Calculated properties

DFT-HSE06 run on Pd2AuCu3 [P4/mmm] finished: near-Fermi-level density of states (DOS, window half-width ≈ 0.2 eV) = 0.193 states/eV per atom
DFT-PBEsol run on Pd3Pt3GeSi2 [P-6] finished: near-Fermi-level density of states (DOS, window half-width ≈ 0.2 eV) = 0.190 states/eV per atom, Voigt–Reuss–Hill shear modulus = 57.72 GPa, Young's modulus (Voigt–Reuss–Hill average) = 158.8 GPa, single-crystal elastic constant C11 = 290.5 GPa, single-crystal elastic constant C12 = 197.3 GPa, single-crystal elastic constant C13 = 186.2 GPa
r²SCAN+D3(BJ) run on Sn2TiSe4Te2 [C2/m], at 6 GPa finished: near-Fermi-level density of states (DOS, window half-width ≈ 0.2 eV) = 0.328 states/eV per atom
DFT-r2SCAN run on ReRh2 [Immm] finished: near-Fermi-level density of states (DOS, window half-width ≈ 0.2 eV) = 0.827 states/eV per atom, avg. Fermi velocity v_F = 4.814 10⁵ m/s, intraband plasma frequency ω_p (isotropic average) = 7.010 eV, orientation-averaged ρλ product = 6.586 10⁻¹⁶ Ω m²
r²SCAN+rVV10 run on HfTiNS [R3m] finished: near-Fermi-level density of states (DOS, window half-width ≈ 0.2 eV) = 0.614 states/eV per atom, avg. Fermi velocity v_F = 4.098 10⁵ m/s, intraband plasma frequency ω_p (isotropic average) = 5.046 eV, Drude ħω_p (ab-plane component) = 4.949 eV, bare c-axis plasma frequency ω_p,c = 5.233 eV, orientation-averaged ρλ product = 9.288 10⁻¹⁶ Ω m²
PBEsol+SOC run on V2MoS5Te [P3m1] finished: near-Fermi-level density of states (DOS, window half-width ≈ 0.2 eV) = 0.478 states/eV per atom, maximum local spin moment = 0.690 μ_B, highest atom-resolved orbital moment m_L in absolute value = 0.011 μ_B
DFT (LDA) run on ScSnTe [P4/nmm], +1% biaxial strain in the (001) plane finished: near-Fermi-level density of states (DOS, window half-width ≈ 0.2 eV) = 0.516 states/eV per atom, energy relative to the unstrained structure = 2.417 meV per atom, average in-plane normal stress (+ tensile, − compressive) = 1.606 GPa
WC run on BaNi3 [R-3m], -1% uniaxial strain along [0001] finished: near-Fermi-level density of states (DOS, window half-width ≈ 0.2 eV) = 0.949 states/eV per atom, avg. Fermi velocity v_F = 2.710 10⁵ m/s
SCAN+rVV10 run on Hf2NbBi [P4/mmm] finished: near-Fermi-level density of states (DOS, window half-width ≈ 0.2 eV) = 0.610 states/eV per atom, avg. Fermi velocity v_F = 4.604 10⁵ m/s
DFT-HSE06 run on TiMoSi3C5 [P3m1] finished: near-Fermi-level density of states (DOS, window half-width ≈ 0.2 eV) = 0.218 states/eV per atom
M06-SX run on Al2LaZn3 [P6/mmm] finished: near-Fermi-level density of states (DOS, window half-width ≈ 0.2 eV) = 0.327 states/eV per atom
rev-vdW-DF2 run on Ta2WMoAs4 [Amm2], with the lattice vectors of Ta2WMoP4 finished: near-Fermi-level density of states (DOS, window half-width ≈ 0.2 eV) = 0.372 states/eV per atom
DFT-PBEsol run on HfCo2Ga [Fm-3m], -3% uniaxial strain along [111] finished: near-Fermi-level density of states (DOS, window half-width ≈ 0.2 eV) = 0.453 states/eV per atom, avg. Fermi velocity v_F = 3.326 10⁵ m/s, spin polarisation in the vicinity of the Fermi level = 53.95 %, maximum local spin moment = 0.556 μ_B, energy relative to the unstrained structure = 10.68 meV per atom, σ (uniaxial, tension positive) = -9.017 GPa
DFT-r2SCAN run on MoCuAl [I4mm] finished: near-Fermi-level density of states (DOS, window half-width ≈ 0.2 eV) = 0.460 states/eV per atom, avg. Fermi velocity v_F = 4.965 10⁵ m/s, intraband plasma frequency ω_p (isotropic average) = 5.050 eV, Drude ħω_p (ab-plane component) = 5.476 eV, bare c-axis plasma frequency ω_p,c = 4.066 eV, orientation-averaged ρλ product = 11.31 10⁻¹⁶ Ω m²
DFT-HSE06 run on TiCuZnAl [F-43m] finished: near-Fermi-level density of states (DOS, window half-width ≈ 0.2 eV) = 0.356 states/eV per atom, avg. Fermi velocity v_F = 4.777 10⁵ m/s, Voigt–Reuss–Hill shear modulus = 49.41 GPa, Young's modulus (Voigt–Reuss–Hill average) = 130.8 GPa, single-crystal elastic constant C11 = 154.3 GPa, single-crystal elastic constant C12 = 108.2 GPa
r²SCAN+SOC run on Ti2ZnGe3 [Amm2], (100) in-plane biaxial strain of +2% finished: near-Fermi-level density of states (DOS, window half-width ≈ 0.2 eV) = 0.472 states/eV per atom, energy relative to the unstrained structure = 7.441 meV per atom, average in-plane normal stress (+ tensile, − compressive) = 3.642 GPa